formula & space group & method & AFQMC cohesive energy [eV atom⁻¹] & correlation fraction of the cohesive energy (E_coh^corr/E_coh) [%] \\
\hline
Sc2GeTe4 & C2/m & AFQMC on cohesion (with the RPA's size correction) & 4.003 & 47 \\
HgBeSe2 & I-42d & AFQMC on cohesion (with the RPA's size correction) & 2.93 & 41.5 \\
KInO2 & R-3m & AFQMC on cohesion (with the RPA's size correction) & 4.10 & 46 \\
Li2CaI4 & Cmmm & AFQMC on cohesion (with the RPA's size correction) & 3.174 & 31 \\
ZnBe₃Te₄ & I4̄2m & AFQMC on cohesion (with the RPA's size correction) & 3.208 & 36 \\
magnesium orthosilicate (Mg₂SiO₄) & P3̄m1 & AFQMC on cohesion (with the RPA's size correction) & 5.77 & 30 \\
elpasolite Rb₂NaBiF₆ & - & AFQMC on cohesion (with the RPA's size correction) & 3.835 & 36 \\
Hg₃BeS₄ & I4̄2m & AFQMC on cohesion (with the RPA's size correction) & 2.624 & 48 \\